Calculated properties

Within harmonic transition-state theory on rev-vdW-DF2, CH3NH2* dissociation to CH2NH2* and H* on the Mo/N termination of β-Mo2N(001) (remark: this method missed its lab check on barriers; the program warned about an electronic state) is found to have a log10 of the backward rate constant in site⁻¹ s⁻¹ at 300 °C and unit coverages of 4.1.

Within harmonic transition-state theory on r2SCAN+rVV10//rev-vdW-DF2, the decomposition of SiH3SiH2* to SiH3* + SiH2* on the Si-terminated (10-11) facet of hexagonal-phase MoSi2 (remark: the same calculation in rev-vdW-DF2 missed its lab check on barriers; further bonds break past the saddle) is found to have a log10 of the backward rate constant in site⁻¹ s⁻¹ at 300 °C and unit coverages of 4.3.

Within harmonic transition-state theory on r2SCAN+rVV10//rev-vdW-DF2, the reaction SiHCl* → SiCl* + H* on Ru(0001) (remark: the same calculation in rev-vdW-DF2 missed its lab check on barriers) is found to have a log10 of the backward rate constant in site⁻¹ s⁻¹ at 300 °C and unit coverages of 10.1.

Within harmonic transition-state theory on r2SCAN+rVV10//rev-vdW-DF2, the reaction SiCl4* → SiCl3* + Cl* on Mo(111) (remark: the same calculation in rev-vdW-DF2 missed its lab check on barriers; it probably has a faster way to split; no saddle, as the path falls straight to the products; a reactant or product has no intact minimum; further bonds break past the saddle) is found to have a log10 of the backward rate constant in site⁻¹ s⁻¹ at 300 °C and unit coverages of 0.5.

Zn(C2H5)Cl* → Zn(C2H5)* + Cl* on Rh(111) was studied in harmonic transition-state theory on RPBE//rev-vdW-DF2 (remark: no saddle, as the path falls straight to the products; a reactant or product has no intact minimum), where its log10 of the backward rate constant in site⁻¹ s⁻¹ at 300 °C and unit coverages equals 9.0.

SiCl2I2(ads) → SiCl2I(ads) + I(ads) on Si-terminated CoSi2(111) was studied in harmonic transition-state theory on RPBE//rev-vdW-DF2, where its log10 of the backward rate constant in site⁻¹ s⁻¹ at 300 °C and unit coverages equals -0.2 and its base-10 logarithm of the reactive sticking coefficient at 300 °C equals -12.2.

the reaction Ta(CH3)3Cl2* + H* → Ta(CH3)2Cl2* + CH4* on Al-terminated Al3Ta(110) was studied in harmonic transition-state theory on r2SCAN+rVV10//rev-vdW-DF2 (remark: the same calculation in rev-vdW-DF2 missed its lab check on barriers), where its log10 of the backward rate constant in site⁻¹ s⁻¹ at 300 °C and unit coverages equals -12.0.

Within harmonic transition-state theory on RPBE//rev-vdW-DF2, the reaction Co(tmeda)Cl2* → Co(CH3N(CH3)CH2CHN(CH3)CH3)Cl2* + H* on Al/Co-terminated CoAl(110) (tmeda: tetramethylethylenediamine) is found to have a log10 of the backward rate constant in site⁻¹ s⁻¹ at 300 °C and unit coverages of -11.5 and a base-10 logarithm of the reactive sticking coefficient at 300 °C of -26.0.

the surface reaction SiI3(ads) → SiI2(ads) + I(ads) on Co/Si-terminated CoSi(100) initially covered with 7.7 O adatoms per nm² (1.17 nm² cell) was studied in harmonic transition-state theory on r2SCAN+rVV10//rev-vdW-DF2 (remark: the same calculation in rev-vdW-DF2 missed its lab check on clean surfaces' barriers; the surface itself rearranges; the energy of spin polarization is rev-vdW-DF2's; the layer rearranges into a lower form than its reference; the layer rearranges into a higher form than its reference, and a lower one may exist; the layer has a lower arrangement that the search missed; the saddle has no imaginary mode on a rigid slab; the slab's lower magnetic state isn't used; may be too fast, as any rise to the separated fragments isn't counted), where its log10 of the backward rate constant in site⁻¹ s⁻¹ at 300 °C and unit coverages equals 3.6.

Within harmonic transition-state theory on rev-vdW-DF2, Ni/Si-terminated NiSi(111): SiCl3OC(CH3)(CHC(CH3)(O))* -> acac* + SiCl3* (acac: acetylacetonate) (remark: this method missed its lab check on barriers; only an estimate, as no saddle converged) is found to have a log10 of the backward rate constant in site⁻¹ s⁻¹ at 300 °C and unit coverages of -4.5 and a base-10 logarithm of the reactive sticking coefficient at 300 °C of 0.0.

AlCl3* → AlCl2* + Cl* on W(110) was studied in harmonic transition-state theory on r2SCAN+rVV10//rev-vdW-DF2 (remark: the same calculation in rev-vdW-DF2 missed its lab check on barriers; a pose with a barely broken bond is lower; it probably has a faster way to split), where its log10 of the backward rate constant in site⁻¹ s⁻¹ at 300 °C and unit coverages equals 9.7.

W(OH)Cl4_ads → WOCl4_ads + H_ads on silicon-terminated tetragonal WSi2(112) was studied in harmonic transition-state theory on RPBE//rev-vdW-DF2 (remark: only an estimate, as no saddle converged), where its log10 of the backward rate constant in site⁻¹ s⁻¹ at 300 °C and unit coverages equals 1.3.

the reaction IrCl3* + B* → IrCl2* + BCl* on Ir(111) was studied in harmonic transition-state theory on r2SCAN+rVV10//rev-vdW-DF2 (remark: the same calculation in rev-vdW-DF2 missed its lab check on barriers; a bond is so stretched that an adsorbate may be little more than its pieces), where its log10 of the backward rate constant in site⁻¹ s⁻¹ at 300 °C and unit coverages equals -1.8.

the reaction between adsorbed Al(CH3CH(CH2)CH3)3Cl and adsorbed RuCl3 that yields adsorbed Al(CH3CH(CH2)CH3)2Cl and adsorbed Ru(CH3CH(CH2)CH3)Cl3 on the Al-terminated (100) surface of RuAl was studied in harmonic transition-state theory on optB88-vdW//rev-vdW-DF2 (remark: the same calculation in rev-vdW-DF2 missed its lab check on barriers; the barrier may be far too high, as the path may not begin at the reactant's lowest pose; only an estimate, as no saddle converged), where its log10 of the backward rate constant in site⁻¹ s⁻¹ at 300 °C and unit coverages equals -0.5.

Within harmonic transition-state theory on rev-vdW-DF2, the reaction Ti(cyclo[CCHCHCHCH])Cl3* → TiCl3* + cyclo[CCHCHCHCH]* on Si-terminated TiSi(210) (axes b < c < a) (remark: this method missed its lab check on barriers) is found to have a log10 of the backward rate constant in site⁻¹ s⁻¹ at 300 °C and unit coverages of 10.5.

SiClF3_ads → SiClF2_ads + F_ads on silicon-terminated TiSi2(111) with the C54 structure was studied in harmonic transition-state theory on RPBE//rev-vdW-DF2 (remark: DFT didn't follow the whole path), where its log10 of the backward rate constant in site⁻¹ s⁻¹ at 300 °C and unit coverages equals 2.6 and its base-10 logarithm of the reactive sticking coefficient at 300 °C equals -14.7.

the dissociation of Ta(NH2)Br4* into Ta(NH)Br4* and H* on N-terminated ε-TaN(10-11) was studied in harmonic transition-state theory on RPBE//rev-vdW-DF2 (remark: only an estimate, as no saddle converged; a reactant or product has no intact minimum), where its log10 of the backward rate constant in site⁻¹ s⁻¹ at 300 °C and unit coverages equals -4.5.

SiH2CH3(ads) → SiHCH3(ads) + H(ads) on Si-terminated TaSi2(10-12) was studied in harmonic transition-state theory on r2SCAN+rVV10//rev-vdW-DF2 (remark: the same calculation in rev-vdW-DF2 missed its lab check on barriers; the surface itself rearranges; further bonds break past the saddle), where its log10 of the backward rate constant in site⁻¹ s⁻¹ at 300 °C and unit coverages equals 9.5.

the Al(C2H5)3* + TiCl4* ⟶ Al(C2H5)3Cl* + TiCl3* step at the Al-terminated γ-TiAl (110) slab was studied in harmonic transition-state theory on RPBE//rev-vdW-DF2 (remark: may include the slab's own magnetism), where its log10 of the backward rate constant in site⁻¹ s⁻¹ at 300 °C and unit coverages equals 3.2.

the elementary step Al(CH3)3* + CuI* → Al(CH3)3I* + Cu* on Al-terminated θ-CuAl2(001) was studied in harmonic transition-state theory on r2SCAN+rVV10//rev-vdW-DF2 (remark: the same calculation in rev-vdW-DF2 missed its lab check on barriers; the surface itself rearranges; only an estimate, as no saddle converged; further bonds break past the saddle), where its log10 of the backward rate constant in site⁻¹ s⁻¹ at 300 °C and unit coverages equals 8.4.

Within harmonic transition-state theory on RPBE//rev-vdW-DF2, the elementary step CNH2* → NH2* + C* on Al3Sc(111) with mixed Al/Sc termination (remark: an adsorbed atom has sunk below the surface) is found to have a log10 of the backward rate constant in site⁻¹ s⁻¹ at 300 °C and unit coverages of -6.8.

the elementary step CHOH* → COH* + H* on the Si-terminated (011) surface of PtSi (axes b < a < c) was studied in harmonic transition-state theory on rev-vdW-DF2 (remark: this method missed its lab check on barriers; the surface itself rearranges), where its log10 of the backward rate constant in site⁻¹ s⁻¹ at 300 °C and unit coverages equals 3.6.

Within harmonic transition-state theory on RPBE//rev-vdW-DF2, Al/Ir-terminated IrAl(110): AlH3(N(CH3)3)* -> AlH3* + N(CH3)3* (remark: a bond is so stretched that an adsorbate may be little more than its pieces; it probably has a faster way to split) is found to have a log10 of the backward rate constant in site⁻¹ s⁻¹ at 300 °C and unit coverages of 10.7.

SiH3I(ads) → SiH2I(ads) + H(ads) on Si-terminated NbSi2(10-12) was studied in harmonic transition-state theory on optB88-vdW//rev-vdW-DF2 (remark: the same calculation in rev-vdW-DF2 missed its lab check on barriers; a bond is so stretched that an adsorbate may be little more than its pieces; it probably has a faster way to split; the saddle is mainly another motion than the bond's breaking), where its log10 of the backward rate constant in site⁻¹ s⁻¹ at 300 °C and unit coverages equals 2.4.